{"formula": "HfTiW2As4", "sg": "Cm", "xc": "LAK", "remark": "doubtful: it includes the strain energy of another functional's geometry", "energy of mixing from TiWAs2 and HfWAs2 in the Pmc21 structure [meV/atom]": 8.942}